crystal & symmetry & system & theory & min. optical phonon freq. at Γ (imag. as negative) [cm⁻¹] \\
\hline
As$_{3}$Ga$_{4}$P & P$\bar{4}$3m, No. 215 & at the lattice parameters of In$_{4}$PAs$_{3}$ & GFN1-xTB (tight binding) & 75.17 \\